Computed values

Ca2NI (P6_3/mmc) was studied in r2SCAN meta-GGA, where its formation energy equals -1.4 eV atom⁻¹.
AgGe2As3 (Cc) was studied in r2SCAN meta-GGA, where its formation energy equals 0.0 eV atom⁻¹.